hexagonal La2O3 in P-3m1, Hf on La's site next to Y on La's site, charge 0, spin 1/2, about C1 symmetry, nucleus: La with 7 O at 2.34 to 2.75 Å, 3.85 Å from the atom with the most spin; PBEsol on HSE06 geometries (remark: the isotropic part lacks core polarization); isotropic part of the ¹³⁹La hyperfine tensor 21.0 MHz; anisotropic ¹³⁹La hyperfine coupling constant b (A∥ = a + 2b) -0.37 MHz
HfZrO₄ in Pc, monoclinic, pair made of La replacing Hf and Y replacing Zr (La_Hf–Y_Zr), polar orthorhombic phase, Hf and Zr in alternate (001) planes, charge -1, spin 1/2, about C1 symmetry, nucleus: La with 8 O at 2.22 to 3.07 Å, part of the defect, 4.71 Å from the atom with the most spin; r2SCAN on HSE06 geometries (remark: this charge is never the stable one; the defect's images may have set the spin's place; the isotropic part lacks core polarization); isotropic part of the ¹³⁹La hyperfine tensor 37.5 MHz; anisotropic ¹³⁹La hyperfine coupling constant b (A∥ = a + 2b) 21.5 MHz
tetragonal HfSiO₄ in I4₁/amd, tetragonal, pair made of La replacing Hf and H at an interstitial site (La_Hf–Hᵢ), charge -1, spin 1/2, about C1 symmetry, nucleus: La with 8 O at 2.31 to 2.50 Å and 1 H at 2.62 Å, part of the defect, 2.62 Å from the atom with the most spin; HSE06 (remark: this charge is never the stable one; the isotropic part lacks core polarization); isotropic part of the ¹³⁹La hyperfine tensor -19.3 MHz; anisotropic ¹³⁹La hyperfine coupling constant b (A∥ = a + 2b) -0.46 MHz